Simulation summary

According to r2SCAN with semicore states, a Zn atom (bonded to 4 O at 1.94 to 2.03 Å) in amorphous InGaZnO4 of low density (4.75 g/cm³) (defect-free, quenched sample 4) (remark: such values missed their lab check; a learned potential made the glass) has a C_Q(⁶⁷Zn) of 44.5 MHz. According to r²SCAN, a Zn atom (bonded to 4 O at 1.93 to 1.94 Å) in amorphous oxide with a metal composition of In:Ga:Zn = 1:3:2 (defect-free, melt-quenched sample 5) (remark: such values missed their lab check; a learned potential made the glass) has a C_Q(⁶⁷Zn) of 11.7 MHz and a η (EFG) of 0.59.